* monoclinic Cl$_6$F$_2$Ir (space group P2$_1$/c, No. 14): HSE06 theoretical band-gap energy 1.7 eV
* Mg3Ga2Br8 (space group C2/m): HSE06 theoretical band-gap energy 4.0 eV
* cubic aluminum vanadium telluride AlV$_4$Te$_8$ (space group F$\bar{4}$3m, No. 216): HSE06 theoretical band-gap energy 0.3 eV
* tetragonal strontium lanthanum manganese oxide Sr$_2$LaMn$_2$O$_7$ (space group I4mm, No. 107): HSE06 theoretical band-gap energy 0.0 eV